Calculated properties

We ran optB88-vdW//rev-vdW-DF2 on SiF2 on CsCl-type RuSi(110) terminated by both Ru and Si (remark: the same calculation in rev-vdW-DF2 missed its lab check on binding energies) and found that its ΔG_ads (harmonic approximation, 200 °C, 10 Pa) is -0.97 eV, its ΔG_ads (harmonic approximation, 300 °C, 10 Pa) is -0.71 eV and its ΔG_ads (harmonic approximation, 400 °C, 10 Pa) is -0.46 eV.